First-principles data

We ran r²SCAN on LaPdO3 (space group R-3c, #167) and found that its reflectance at 450 nm is 18 %, its reflectance at 550 nm is 33 %, its reflectance at 633 nm is 38 % and its reflectance at 650 nm is 39 %.

We ran r²SCAN on La2Pd3Ga4Si (space group P-4m2, #115) and found that its reflectance at 450 nm is 51 %, its reflectance at 550 nm is 55 %, its reflectance at 633 nm is 59 % and its reflectance at 650 nm is 60 %.